First-principles data

At the r2SCAN+U level, Ca1 Co1 La1 O4 [I4mm, No. 107] shows a gap slope with pressure of -1.7 meV/GPa, a computed gap slope with log volume of 0.29 eV, a computed least direct gap slope with log volume of -2.77 eV and a hydrostatic bulk modulus of 171 GPa.